DFT results

| Formula | Space group | Case | Method | Remark | Result |
|---|---|---|---|---|---|
| Pb3SnS2Se2 | Cmmm | P = 2 GPa | LDA | - | computed band gap 0.00 eV |
| HfTiIr2Au2Ga2 | P-4m2 | - | PBEsol | - | bulk resistivity at room temperature 123.2 uOhm cm |
| ScGaAlN3 | Imm2 | +1.5% strain along [010], no Poisson relaxation | HSE06 | - | computed band gap 2.97 eV |
| Mo2SiP | Pmn21 | - | r2SCAN+SOC | - | volume per atom 14.6 Å³/atom |
| ZrPtGa | P63/mmc | - | MACE-MPA-0 (machine-learned potential) | - | C44 46.87 GPa; ν_H 0.333; longitudinal wave velocity of the polycrystalline aggregate 4.339 km s⁻¹; aggregate shear-wave velocity V_S 2.171 km s⁻¹; θ_D from the mean sound velocity 279.3 K |
| YZnNiGe2 | I-4m2 | - | PBEsol | - | bulk modulus 113 GPa |
| Ge5SiC2 | R3m | - | r²SCAN | without LO-TO splitting | highest Γ-point phonon frequency 678 cm-1 |
| Y2MoAl3 | R-3m | in the Sc2MoAl3 lattice | PBEsol | - | computed band gap 0.00 eV |